DFT-PBEsol gives antisite mixing between the sublattices of CuAl (C2/m, No. 12) (long-range atomic order 0.50, ordered limit 1, random limit 0) (remark: not fully relaxed) a typical spacing from one aluminum atom to the closest other aluminum atom of 2.66 Å, a typical interatomic distance from aluminum to the closest copper atom of 2.44 Å and a typical spacing from one copper atom to the closest other copper atom of 2.49 Å.